Computed values

At the ωB97M-V/SMD//B3LYP-D4 with no outer waters level, aqueous [MoO2(O2)(OH)]⁻ (roughly trigonal bipyramidal, singlet, ligand bound by 2 O; ligand, in any protonation state: peroxide) shows an intrinsic atomic orbital charge on Mo of 1.88 e, an intrinsic atomic orbital charge on the O2 ligand of -0.99 e, a mean intrinsic atomic orbital charge per oxo ligand of -0.73 e, an intrinsic atomic orbital charge on the hydroxide ligand of -0.44 e and an intrinsic atomic orbital charge on the most positive H of 0.412 e. According to r²SCAN ΔSCF on r²SCAN+rVV10 geometries, a Ru atom (in C8H10O2Ru; bonded to 6 C, and to 2 Ru of the surface) of the adsorbed product of the step Ru(dmbd)(CO)3 → Ru(dmbd)(CO)2* + CO* (dmbd = 2,3-dimethylbutadiene) on Ru(0001), with a quarter layer of O in hcp hollows (2×2) (coverage 0.99 per nm²) (remark: not checked against measurements; the product may have lower forms; less sure for a transition metal in a compound) has a core-level Ru 3d5/2 binding-energy shift (relative to Ru bonded to 7 C in gaseous Ru(dmbd)(CO)3, after adding the adsorbate-free surface's work function) of -2.11 eV, an initial-state part of the Ru 3d5/2 shift (relative to Ru bonded to 7 C in gaseous Ru(dmbd)(CO)3, after adding the adsorbate-free surface's work function) of 0.31 eV and a final-state (screening) part of the Ru 3d5/2 shift (relative to Ru bonded to 7 C in gaseous Ru(dmbd)(CO)3, after adding the adsorbate-free surface's work function) of -2.42 eV.